Simulation summary

Compound	Symmetry	Functional	Calculated bandgap energy [eV]
Ba$_3$P$_2$F$_4$	C222$_1$	HSE	1.32
WTl$_2$O$_6$	P321	B3LYP	2.56